Crystal; Symmetry; Method; Vibrational free energy (50 K) [meV/atom]; Vibrational free energy (100 K) [meV/atom]; Vibrational free energy (200 K) [meV/atom]; Vibrational free energy (298 K) [meV/atom]; Vibrational free energy (600 K) [meV/atom]; Vibrational free energy (1000 K) [meV/atom]
disodium metasilicate; Cmc2_1; r2SCAN; 76; 74; 66; 50; -32; -195